Computed values

ωB97X-D3(BJ) predicts that gaseous SbO2Br⁻ (doublet, anion of: bromodioxoantimony) has a zero-point energy of 0.139 eV.
ωB97X-D3(BJ) gives gaseous BH3(PH3)⁻ (doublet, in loosely held pieces, anion of: trihydrido(phosphine)boron) (remark: the ion is at best metastable) a zero-point energy of 1.358 eV, a lowest harmonic wavenumber of 38 cm-1 and a highest harmonic wavenumber of 2440 cm-1.
ωB97X-D3(BJ) predicts that gaseous SeF3⁻ (singlet, anion of: selenium trifluoride) has a zero-point energy of 0.141 eV.
ωB97X-D3(BJ) predicts that gaseous BH3(NCMe)⁺ (doublet, cation of: (acetonitrile)trihydridoboron) has a zero-point energy of 2.035 eV.
ωB97X-D3(BJ) predicts that gaseous Te(NHMe)2⁺ (doublet, cation of: bis(methylamido)tellurium) has a zero-point energy of 2.954 eV.
ωB97X-D3(BJ) gives gaseous Te(CF3)2⁻ (doublet, anion of: bis(trifluoromethyl)tellurium) a zero-point energy of 0.680 eV.
ωB97X-D3(BJ) predicts that gaseous Hf(NMe2)3(OEt) (name: tris(dimethylamido)(ethoxo)hafnium) has a zero-point energy of 8.582 eV.
ωB97X-D3(BJ) gives gaseous RuOBr⁺ (singlet, cation of: bromooxoruthenium) (remark: a ground state's spin is unsure) a zero-point energy of 0.105 eV.